According to TASK on r²SCAN geometries, InAs (F-43m) at a substitutional Sn doping level of 2.8×10²⁰ cm⁻³ (In-site dopant fraction x = 1.56%) (periodic array of neutral dopants, at the undoped r2SCAN+rVV10 lattice, no spin-orbit coupling) (remark: not checked against measurements) has a scattering potential of the dopant for conduction electrons (product of cell volume and r.m.s. matrix element, wave vector change 0.45 Å⁻¹, 1.25 eV from the band edge) of 200 eV Å³.

According to LDA, polar orthorhombic (Pca21) HfO2 with Gd on 3.12% of the cation sites, Sc on 3.12% of the cation sites and compensating vacancies on 1.56% of the O sites (stress-free, one quasi-random Hf30GdScO63 cell, lowest unconstrained path found for polarization reversal in 32 formula units) (remark: not checked against measurements) has a polarization reversal barrier of 46.4 meV per formula unit.

At the r²SCAN level, B migration by the interstitial mechanism in Ti (P63/mmc) (at the highest saddle for diffusion within the (001) plane, B next to 6 Ti) (remark: rough, from a coarse k-mesh) shows a defect relaxation volume of 10.3 Å3.

According to ωB97M-V//ωB97X-D3(BJ), gaseous NiI2 (name: nickel diiodide) (remark: not checked against measurements) has a vertical ionization energy of 9.43 eV and an EA_adiab of 3.43 eV.

According to HSE06 on r²SCAN+rVV10 geometries, the polar Pca2₁ phase of ZrO₂ with 6.25 cat.% Sc and compensating vacancies on 1.56% of O sites (clamped to the polar phase's (111) plane at -1% biaxial strain, in its own lowest orientation, one quasi-random Zr30Sc2O63 cell) (remark: not checked against measurements) has a shift of the highest occupied level from its position in the polar Pca2_1 film, using anion alignment of 0.00 eV and an anion-aligned conduction band edge, with the polar Pca21 film's conduction band edge as zero of 0.00 eV.

At the r²SCAN+rVV10 level, the polar Pca2₁ phase of HfO₂ with 3.12 cat.% In and 3.12 cat.% Ta (stress-free, one quasi-random Hf30InTaO64 cell) shows an effective coordination number of In of 6.7, a mean In bond length of 2.196 Å, an effective coordination number of Hf of 6.8, a mean Hf bond length of 2.131 Å, an effective coordination number of Ta of 6.6 and a mean Ta bond length of 2.046 Å.

According to rev-vdW-DF2, the reaction cyclo[C(CHC)CCCHCH]* → cyclo[CCCCHCH]* + CHC* on Al-terminated RuAl(100) has a stretched C–C distance of the dissociating bond in the transition state of 2.37 Å, an imaginary frequency of the transition state (magnitude, rigid slab) of 141 cm^-1, a Q_ads^TS (Bader, net) of -4.61 e and a change in forward activation energy on including zero-point energy of -0.08 eV.

According to LDA, zinc blende Al0.67Sc0.33N with P on 8.33% of the anion sites (stress-free, one quasi-random Al32Sc16P4N44 cell) (remark: not checked against measurements) has an a-axis lattice constant of 4.573 Å.

At the HSE06 on r²SCAN geometries level, InP (F-43m) at a substitutional Cd doping level of 7.3×10²⁰ cm⁻³ (In-site dopant fraction x = 3.7%) (periodic array of neutral dopants, at the undoped r2SCAN+rVV10 lattice, no spin-orbit coupling) (remark: not checked against measurements) shows a ΔE_V on doping (host-core aligned) of 0.123 eV, a Bloch character retained by the valence band edge of 95 %, an atom-projected weight of Cd at the valence band edge E_V of 2.8 %, a CBM shift upon doping, with host-core alignment of 0.064 eV, a Bloch character retained by the conduction band edge of 98 % and a Cd character of the CBM of 0.7 %.

At the PBE0-D3(BJ)//ωB97X-D3(BJ) level, Ru(CO)₃⁻ formation by electron attachment to gas-phase RuH(CO)₃ with loss of a neutral hydrogen atom (remark: not checked against measurements) shows a thermochemical reaction threshold ΔE(0 K) of 0.77 eV.

At the rev-vdW-DF2 level, CH₄* → CH₃* + H* on Mo(110) at a CH₃ precoverage of 7.1 nm⁻² (1.12 nm² cell) (remark: not checked against measurements) shows a ΔE_rxn (species adsorbed separately) of 0.07 eV.

At the ωB97M(2)//PBE0-D3(BJ) level, the gas-phase reaction AlMeCl2(SMe2) → AlMeCl2 + Me2S (remark: this method missed its lab check) shows a bond dissociation enthalpy (BDE) at 298 K of 101.7 kJ mol⁻¹.

At the RPBE//r²SCAN+rVV10 level, rearranged, initially bare β-Si₃N₄(0001) with 2.7 N/nm² each replaced by 3 Cl (1.50 nm² cell) (remark: a rebuilt layer, which a real surface needn't reach) shows a vacuum potential energy step change from the unmodified surface, relative to the deep-slab potential of 0.13 eV.

At the r²SCAN on r²SCAN+rVV10 geometries level, a Ge atom (in GeH3; bonded to 3 H, and to Ir of the surface) of the adsorbed product of the step GeH4 → GeH3* + H* on bare Ir(111) (coverage 0.98 per nm²) (remark: the product may have lower forms) shows a Bader effective charge of germanium in the ground state of 1.10 e, a final-state Bader charge of Ge, including the core-hole charge of 0.98 e and a number of electrons gained by the adsorbate on core-hole formation from Bader analysis, which overestimates the charge transfer of 0.76.

At the PBEsol on HSE06 geometries level, a vacancy on the gallium sublattice next to aluminum at the gallium position in wurtzite gallium mononitride (charge -1, spin 1, about C1 symmetry, nucleus: Ga with 4 N at 1.92 to 1.96 Å, 1.92 Å from the atom with the most spin, the highest in isotropic coupling's size of 3 such) (remark: the isotropic part lacks core polarization) shows a gallium-69 contact hyperfine constant of -40.7 MHz and an anisotropic part (A∥ − a_iso)/2 of the ⁶⁹Ga hyperfine interaction of 0.63 MHz.

At the r²SCAN+rVV10 level, zb-AlN:Mg,Zr with Mg on 12.5% and Zr on 12.5% of cation sites (stress-free, one quasi-random Al36Mg6Zr6N48 cell) shows a mean q_B(Al) of 2.49 e, a mean q_B(Zr) of 2.25 e, a mean q_B(Mg) of 1.69 e and a mean q_B(N) of -2.36 e.

According to r²SCAN-D4//ωB97X-D3(BJ), the MoCl₅ + NH₂ dissociation channel of the isolated MoCl₅(NH₂) molecule (remark: not checked against measurements) has a dissociation energy at 0 K of 1.56 eV.

At the ωB97M-V//PBE0-D3(BJ) level, the gas-phase reaction SiCl3(NEt2) → SiCl3(NHEt) + C2H4 (remark: not checked against measurements) shows a H_TS − H_reactants at 298 K, single step of 307.3 kJ mol⁻¹, a one-step free-energy barrier, ΔG‡, at T = 298 K and p = 1 bar of 306 kJ mol⁻¹, a one-step free-energy barrier, ΔG‡, at T = 500 K and p = 1 bar of 305 kJ mol⁻¹ and a one-step free-energy barrier, ΔG‡, at T = 700 K and p = 1 bar of 304 kJ mol⁻¹.

At the r²SCAN ΔSCF level, In on Zn's site next to a vacancy of Zn in wurtzite ZnO (P63mc) (charge -1, atom: In with 4 O at 1.99 to 2.20 Å, part of the defect) (remark: such values missed their lab check, which had only other elements) shows a ΔE_B(In 3d) relative to In_Zn (q = +1) of -1.05 eV, an initial-state contribution to the In 3d core-level shift relative to substitutional In on the Zn site in charge state +1 of -1.06 eV and an In 3d XPS shift due to final-state effects (referenced to indium substituting for zinc in the +1 charge state) of 0.01 eV.

According to rev-vdW-DF2//r²SCAN+rVV10, an inhibitor layer of butanethiol (bound by BuSH → C4H9* + S* + ½ H2) on clean (110) surface of tungsten (1.48 nm² cell) (remark: r2SCAN+rVV10 missed its lab check on layers' densities and losses; the first product reacted further; this form may be reached only by further steps) has a full-layer coverage, until sites run out or further molecules gain over 1.5 eV less than the first of 2.7 molecules per nm².

At the CCSD(T)//ωB97X-D3(BJ) level, the capture of a free electron by vapor-phase LaO(OH) with dissociation to LaO⁻ + OH (remark: not checked against measurements) shows a thermochemical reaction threshold ΔE(0 K) of 3.63 eV.

According to ωB97M-V//ωB97X-D3(BJ), electron-impact ion-pair formation from gas-phase CoOI giving CoO⁺ and I⁻ (remark: not checked against measurements) has a thermochemical reaction threshold ΔE(0 K) of 8.40 eV.

At the DD-RSH-CAM level, an interstitial sodium atom in rutile titanium(IV) oxide (P4₂/mnm) (remark: a lower state may be missing; a further charge may be stable; this method missed its lab check) shows a maximum stable charge state of 1 e and a minimum stable charge state of 0.00 e.

At the scalar-relativistic Hartree-Fock level, an isolated neutral Tc–Pd atom pair (lowest electronic state found, classical scattering by the repulsive part of the potential, by centre-of-mass energy) (remark: not checked against measurements) shows a momentum-transport cross section for collisions at 100 eV of 4.68 Å², a momentum-transport cross section for collisions at 300 eV of 3.06 Å², a momentum-transport cross section for collisions at 1000 eV of 1.80 Å² and a momentum-transport cross section for collisions at 3000 eV of 0.982 Å².

At the r²SCAN-D4//ωB97X-D3(BJ) level, the gas-phase dissociation PH(NMe2) → PH + NMe2 (remark: not checked against measurements) shows a dissociation energy at 0 K of 2.74 eV.

At the r²SCAN+rVV10 level, the reaction O-H* + (O)2Zr(C5H5)(NMe2)* → (O)3Zr(C5H5)* + HNMe2 (later ligand exchange; following O-H* + ZrCp(NMe2)3 → O-Zr(C5H5)(NMe2)2* + HNMe2 and then O-H* + O-Zr(C5H5)(NMe2)2* → (O)2Zr(C5H5)(NMe2)* + HNMe2; the grafted Zr is bonded to three O of the surface) on hydroxylated monoclinic-phase ZrO₂ (-111), bridging OH site density 4.5 per nm² (1.33 nm² cell) shows an E_ZPE(TS) − E_ZPE(initial state) of -0.11 eV and a zero-point energy correction to the reaction energy to the separated products of -0.02 eV.

At the HSE06 on r²SCAN+rVV10 geometries level, the polar Pca2₁ phase of ZrO₂ with 12.5 cat.% In and compensating vacancies on 3.12% of O sites (stress-free, one quasi-random Zr28In4O62 cell, uniform polarization reversal through the tetragonal structure) (remark: not checked against measurements) shows a polarization reversal barrier of 29.4 meV per formula unit.

According to ωB97M-V//ωB97X-D3(BJ), the gas-phase dissociation AlMe2(NiPr2)⁻ → AlMe2 + NiPr2⁻ (remark: not checked against measurements; the ion is at best metastable) has a ΔE_diss(0 K) of 3.01 eV.

According to DD-RSH-CAM, chromium at the tellurium position in alpha-tellurium(IV) oxide (P4₁2₁2) (remark: a charge may not be stable; this method missed its lab check) has a maximum stable charge state of 2 e.

According to r²SCAN, magnesium at the hafnium position next to fluorine at the oxygen position in ordered Hf₀.₅Zr₀.₅O₂ (Pc) (polar orthorhombic phase, Hf and Zr in alternate (001) planes, charge -1, on the O site with 2 Hf at 2.04 to 2.13 Å and 1 Zr at 2.17 Å) (remark: such values missed their lab check) has an O 1s BE(defective) − BE(pristine), initial state only, single atom, 2nd highest value of 3 kinds of site at 3.2 Å from the defect centre of -0.12 eV, an O 1s binding energy shift from the defect-free crystal in the initial-state approximation, for one atom 3.2 Å from the defect centre (highest value of 3 site types at this distance) of -0.06 eV, an initial-state ΔBE(O 1s) vs. defect-free crystal (single atom at r = 3.4 Å from defect center) of -0.06 eV, an O 1s binding energy shift from the defect-free crystal in the initial-state approximation, for one atom 3.5 Å from the defect centre (lower value of 2 site types at this distance) of -0.12 eV and an initial-state O 1s core-level binding energy shift relative to the pristine crystal for an atom 3.5 Å from the defect center (higher value of 2 inequivalent site types at that distance) of 0.01 eV.

According to r²SCAN+rVV10 on r²SCAN geometries, the recoil ejection of Cu from the surface of pristine copper (111) surface (kick along the outward normal to the Cu atom, which has 9 Cu-Cu bonds to the surface and is outermost, 0.66 nm² cell at 0 K) (remark: the same calculation in r2SCAN missed its lab check on differences between elements' cohesive energies) has a rigid dissociation energy for loss of neutral Cu (no atoms relaxed) of 4.95 eV.

According to r²SCAN+rVV10, the reaction SiCl2(g) → SiCl2* (addition to dangling bonds; one Si atom bonds to the bare site) at a bare Si atom on 4H-SiC (0001) surface with the remaining sites H-covered (a neighbouring Si bears H, 0.98 nm² cell) has a change in the product's energy relative to the separated reactants on including ZPE of 0.05 eV.